Cs6Ta5ReOCl2F32 [#1]; r2SCAN+rVV10; mean atomic volume 18.4 Å³/atom
AgCuSb2S4 [P21/m]; HSE06; theoretical energy band gap 1.59 eV
intermetallic Hf4TaNbAl2 [#38]; r²SCAN; ΔHf -0.22 eV per atom
Zr6TaN7 (zirconium tantalum nitride) [#148]; r²SCAN; logarithmic average phonon frequency ω_log in r2SCAN 20.6 meV; λL (clean limit, r2SCAN) 38 nm; clean-limit coherence length (r2SCAN) 29 nm; relative spread of the superconducting gap Δk across the Fermi surface in r2SCAN 37 %; λ⟨ω²⟩ (r2SCAN) 1196 meV²